HSE06 + Boltzmann transport with a constant mean free path predicts that Mo3B2 (P4/mbm) (r2SCAN structure) (remark: not checked against measurements) has a transverse Lorentz-force magnetoresistance Δρ/ρ (mean over three axes, B × MFP = 100 T nm) of 1.7 %, a transverse Lorentz-force magnetoresistance Δρ/ρ (mean over three axes, B × MFP = 1000 T nm) of 34 %, an orbital contribution to the longitudinal magnetoresistance at Bλ = 100 T nm, averaged over x, y and z of 0.72 % and an orbital contribution to the longitudinal magnetoresistance at Bλ = 1000 T nm, averaged over x, y and z of 12 %. HSE06 + Boltzmann transport with a constant mean free path predicts that CrB-type yttrium monosilicide (geometry optimized at the r²SCAN level, axis convention c < a < b) (remark: not checked against measurements) has a transverse Lorentz-force magnetoresistance Δρ/ρ (mean over three axes, B × MFP = 100 T nm) of 0.63 %, a transverse Lorentz-force magnetoresistance Δρ/ρ (mean over three axes, B × MFP = 1000 T nm) of 29 %, an orbital contribution to the longitudinal magnetoresistance at Bλ = 100 T nm, averaged over x, y and z of 0.34 % and an orbital contribution to the longitudinal magnetoresistance at Bλ = 1000 T nm, averaged over x, y and z of 16 %. LAK + Boltzmann transport with a constant mean free path predicts that alpha-zirconium (P6_3/mmc) (r2SCAN-relaxed structure) (remark: not checked against measurements) has a transverse Lorentz-force magnetoresistance Δρ/ρ (mean over three axes, B × MFP = 100 T nm) of 0.44 %, a transverse Lorentz-force magnetoresistance Δρ/ρ (mean over three axes, B × MFP = 1000 T nm) of 23 %, an orbital contribution to the longitudinal magnetoresistance at Bλ = 100 T nm, averaged over x, y and z of 0.14 % and an orbital contribution to the longitudinal magnetoresistance at Bλ = 1000 T nm, averaged over x, y and z of 3.9 %. PBEsol + Boltzmann transport with a constant mean free path predicts that B19 MoRh (geometry optimized at the r²SCAN level, axis convention b < a < c) (remark: not checked against measurements; the lattice has imaginary phonons at 295 K in one or more functionals) has a transverse Lorentz-force magnetoresistance Δρ/ρ (mean over three axes, B × MFP = 100 T nm) of 0.87 %, a transverse Lorentz-force magnetoresistance Δρ/ρ (mean over three axes, B × MFP = 1000 T nm) of 21 %, an orbital contribution to the longitudinal magnetoresistance at Bλ = 100 T nm, averaged over x, y and z of 0.27 % and an orbital contribution to the longitudinal magnetoresistance at Bλ = 1000 T nm, averaged over x, y and z of 5.1 %.